First-principles data

When the exchange reaction ScCl<sub>3</sub>(g) + In(CH<sub>3</sub>)<sub>3</sub>(g) → Sc(CH<sub>3</sub>)Cl<sub>2</sub>(g) + In(CH<sub>3</sub>)<sub>2</sub>Cl(g) is calculated with ωB97X-D3(BJ), the distance between the newly bonded In and Cl atoms in the second product is 2.36 Å, the MBO(In–Cl) for the new bond in the second product is 0.92 and the q<sub>Hirshfeld</sub>(In) in product 2 is 0.62 e.